1. monoclinic ZrO2 in P21/c, No. 14, osmium-for-zirconium substitution (Os_{Zr}), charge 0, spin 1, about C1 symmetry, nucleus: O with 1 Os at 2.04 Å and 2 Zr at 2.11 to 2.18 Å, 2.04 Å from the atom with the most spin: HSE06 principal ¹⁷O hyperfine value (smallest in size) 2.78 MHz, principal ¹⁷O hyperfine value (middle in size) 4.66 MHz, principal ¹⁷O hyperfine value (largest in size) -10.5 MHz, core-polarization part of the isotropic ¹⁷O hyperfine coupling 2.87 MHz